First-principles data

Calculations on the point defect Co_Nb in lithium niobite (LiNbO2) (5.56% Co) with HISS yield a theoretical gap between the highest occupied and lowest unoccupied levels of 0.599 eV, a total spin magnetic moment of the cell of 4 μB and a maximum site-projected spin moment of 2.440 μB.
With r2SCAN, we obtain for the FeN2(010) surface (space group Pnnm) (6.8 Å film) a γ_surf of 1.97 J/m^2.
Calculations on the Y3Cu2Zn4(001) surface (space group C2/m) (7.6 Å film) with HSE03 yield a theoretical VBM–CBM gap of 0.00 eV.
With PBEsol, we obtain for the (010) surface of AgSnCrSe3 (space group Cmcm) (7.2 Å film) an E_vac − EF of 4.67 eV.
Calculations on a (001) film of Ta5Mo2 (about 14 Å thick ({310} on the underlying cubic axes), with Nb for the outermost Ta) with HSE06 yield an average DOS within approximately ±0.2 eV of the Fermi level of 0.670 states/eV per atom.
With r2SCAN, we obtain for a neutral Ni vacancy (12-fold site) in HfTiNi2Si2 (space group Pmn21) (24-atom cell) an average displacement of first-nearest-neighbor atoms away from the defect site of -0.013 Å and a displacement d_max of the most displaced host atom of 0.107 Å.
Calculations on a (11-20)-cut slab of LaAuGe (about 9 Å thick (on the ordered crystal's own axes), with Cu for the outermost Au) with PBEsol yield an E_vac − EF of 3.47 eV.
With r2SCAN+D3(BJ), we obtain for the point defect Ge_As in AsSBr (space group P21/m) (1 in 8) (remark: doubtful: a missing or small moment may come from starting with too little spin, or none) a ΔE_sub of 0.07 eV.
With PBEsol, we obtain for the point defect Mn_Hf in HfTi4Al2C3 (space group R3m) (1 in 4) a ΔE_sub of 1.21 eV.
With r2SCAN, we obtain for the point defect Cr_Ru in ThCr2Si2-type BaRu2As2 (25% Cr) an average DOS within approximately ±0.4 eV of the Fermi level of 0.546 states/eV per atom, a spin polarization ratio near the Fermi energy of -34.03 %, a total spin magnetic moment of the cell of 2.736 μB and a maximum site-projected spin moment of 3.094 μB.
Calculations on a neutral Ge vacancy (site 9 of 10) in SnGe10Si (space group P3m1) (48-atom cell, from the pure elements) with r2SCAN (remark: doubtful) yield a formation energy E_f of 2.33 eV.
With r2SCAN, we obtain for the point defect Si_Al in κ-carbide Co3AlC (12.5% Si) a lattice parameter a of 3.682 Å, a mean distance between the dopant and its 12 nearest neighbours of 2.549 Å and a lattice volume change on a per-atom basis of -0.273 %.
With r2SCAN, we obtain for the point defect In_Zn in HfPd9Zn2 (space group P4/mmm) (1 in 4) a lattice parameter a of 3.940 Å, a c-axis lattice parameter of 11.78 Å, a mean distance between the dopant and its 12 nearest neighbours of 2.807 Å and a lattice volume change on a per-atom basis of 1.665 %.
With LDA, we obtain for V substituting for Si in Cu2HgSiS2Se2 (space group C2) (1 in 4) (remark: doubtful: the moment doesn't fit the electron count, so bands are partly filled on this k-mesh) a total spin magnetic moment of the cell of 0.778 μB and a maximum site-projected spin moment of 0.793 μB.
With HSE06, we obtain for the BaAu2GaAl(100) surface (space group I-4m2) (4.5 Å film) a theoretical VBM–CBM gap of 0.00 eV.
With LDA, we obtain for Ti2NbPd (space group P4/mmm) an average DOS within approximately ±0.2 eV of the Fermi level of 0.876 states/eV per atom and a mean Fermi velocity ⟨vF⟩ of 3.587 10⁵ m/s.
Calculations on Ba6Ru2N6O (space group R-3) with HSE06 (remark: doubtful: the cells may be in different spin or electronic states, so their differences needn't come from the stated change) yield a maximum site-projected spin moment of 0.842 μB.
Calculations on the (110) surface of In2AlP3 (space group Cmc21) (11.9 Å film) with LDA (remark: doubtful: it includes the strain energy of another functional's geometry) yield a γ_surf of 0.76 J/m^2.
Calculations on the neutral point defect Al_As (next to 3 Al and 1 Ga) in Ga3Al2P2As3 (space group Cm) (30-atom cell, from the pure elements) with PBEsol (remark: doubtful) yield a formation energy E_f of 3.52 eV.
Calculations on a two-dimensional crystal of SbVS4 (space group C2/m) (1 layer) with HSE06+D3(BJ) yield a magnetization M of 0.33 Bohr magnetons per atom.
Calculations on a two-dimensional crystal of Sb4S2SeTe3 (space group Cm) (1 layer) with rVV10 (remark: doubtful) yield an ionization potential of 6.07 eV.
Calculations on a neutral N vacancy (next to 2 Ta) in La2TaN3O (space group Immm) (35-atom cell, from the pure elements) with HSE06 (remark: doubtful: it includes the strain energy of another functional's geometry) yield a formation energy E_f of 2.46 eV.
Calculations on the point defect Si_P in GaBPSb (space group P3m1) (1 in 9) with r2SCAN yield a lattice parameter a of 3.754 Å, a c-axis lattice parameter of 6.313 Å, an average nearest-neighbor distance at the doped site of 2.010 Å and a lattice volume change on a per-atom basis of 0.271 %.
Calculations on the neutral point defect N_i in Y6Sb5Se (space group C2/m) (36-atom cell) with PBEsol yield an average DOS within approximately ±0.4 eV of the Fermi level of 0.208 states/eV per atom.
With r2SCAN+rVV10, we obtain for Co2FeAl (space group I4/mmm) a volume per atom of 11.2 Å³/atom.
With rMGGAC, we obtain for the point defect N_O (4-fold site) in BaSrSe2O8 (space group R-3) (12.5% N) a total spin magnetic moment of the cell of 0.999 μB and a maximum site-projected spin moment of 0.597 μB.
With PET-MAD-S 1.6 (machine-learned potential), we obtain for Mg2Cd5HgS8 (space group Fmm2) a ΔEf of -0.96 eV atom⁻¹.
Calculations on the (11-20) surface of CrN2 (space group P-6m2) (5.4 Å film) with r2SCAN (remark: doubtful) yield a γ_surf of 2.40 J/m^2.
With PBEsol, we obtain for a (100)-cut slab of Ti3Ru4Al (about 9 Å thick ({110} on the underlying cubic axes), with Ag for the outermost Al) (remark: doubtful) an average DOS within approximately ±0.2 eV of the Fermi level of 0.834 states/eV per atom.
Calculations on Hf substituting for Ti in TiSi2C3 (space group P3m1) (1 in 9) with r2SCAN yield a lattice parameter a of 3.154 Å, a c-axis lattice parameter of 7.895 Å, a mean distance between the dopant and its 4 nearest neighbours of 2.106 Å and a lattice volume change on a per-atom basis of 0.848 %.
With r2SCAN+rVV10, we obtain for the Ni4AgAl5(110) surface (space group P4/mmm) (6.1 Å film) a γ_surf of 1.79 J/m^2.
With PBEsol, we obtain for the Y3ScIr4(110) surface (space group P4/mmm) (4.6 Å film) a γ_surf of 1.46 J/m^2.